Calculated properties

[DFT-r2SCAN] orthorhombic tantalum pentoxide in Pmmn, No. 59: calculated energy gap = 2.65 eV; vs experiment: Ta2O5 (phase not stated): band gap 4.1 eV (approximate value)
[TM] monoclinic KSbI₄ in C2/m, No. 12, +0.75% biaxial strain in the (100) plane: calculated energy gap = 1.53 eV
[HSE06+D3] C2N2Te2 in P212121, at 2 GPa: calculated energy gap = 2.82 eV
[HSE06+D3(BJ)] monoclinic InAsS in C2/m, No. 12: calculated energy gap = 1.64 eV
[DFT-HSE06] tetragonal lead metatantalate in P4/mmm, No. 123: calculated energy gap = 3.36 eV
[DFT-HSE06] tetragonal Sc₂HfAs₃ in I4/mmm, No. 139: calculated energy gap = 0.00 eV
[DFT-HSE06] hexagonal Mo₂GaC in P6̄m2, No. 187: calculated energy gap = 0.00 eV; vs experiment: Mo2GaC (MAX phase): band gap 0 eV (a metal, no gap)
[revTPSS] MnNbCo4 in F-43m: calculated energy gap = 0.00 eV